{"compound": "F at the Σ3 (111)[1-10] symmetric tilt grain boundary in fcc Cu", "system": "substituting for Cu on the boundary plane, one solute atom per 0.66 nm²", "method": "r²SCAN", "remark": "this method missed its lab check", "segregation energy from a substitutional site in bulk Cu (negative if bound) [eV]": 0.01}